underdense amorphous InGaZnO<sub>4</sub> of density 4.75 g/cm³, O atom (bonded to 1 In and 2 Ga; 3.71 Å from the defect) at an O vacancy holding one H (charge -1; as H on metal; the missing O was bonded to 1 In, 1 Ga and 1 Zn; nearest metals In at 1.7 Å, Zn at 1.8 Å, Ga at 2.3 Å, In at 3.7 Å and In at 4.2 Å)
functional: LAK on r²SCAN geometries
remark: such values missed their lab check; a learned potential made the glass; metals trap two of the electrons, and in HSE06 such forms are almost never as stable as charge +1
C_Q(¹⁷O): 3.53 MHz